Crystal, System, Method, Remark, "ETS(covered) − ETS(clean), both relative to the gas phase [eV]"
the reaction Ru(PhEt)* → Ru(cyclo[C(CH2CH2)CHCHCHCHCH])* + H* on Ru(10-15) precovered with 13.3 O per nm², "1.35 nm² cell, PhEt: ethylbenzene", r²SCAN+rVV10//rev-vdW-DF2, the same calculation in rev-vdW-DF2 missed its lab check on clean surfaces' barriers; the surface itself rearranges; the search may have missed a lower arrangement of the layer; it binds differently on the clean surface, 3.44